Simulation summary

compound	symmetry	method	result
trigonal F6 Li1 Lu1 Zn1	P312, trigonal	r2SCAN, of the electrons alone, at long wavelengths	index of refraction (n) 1.510; refractive index anisotropy (Δn) 0.006
tetragonal Cd1 Cs1 Pd5 S2	P4/mmm, tetragonal	DFT (PBEsol)	ρ_calc 8.18 g/cm³; electronic DOS g(EF) 0.59 per eV per atom